{"formula": "clean Al(111)", "case": "O atom (bonded to 3 Al of the surface) of the adsorbed product of the step OMe* → O* + CH3* (earlier: OMe is adsorbed alone), coverage 0.91 per nm²", "xc": "r2SCAN+rVV10", "remark": "the product may have lower forms", "bond length O-Al (to the surface) [Å]": 1.83, "height above the adsorbate-free surface's top heavy atom [Å]": 0.8}